r²SCAN run on Pt2HgS3 (#164) finished: bulk modulus = 70 GPa
r²SCAN run on CsLiSe (P4/nmm) finished: bulk modulus = 20 GPa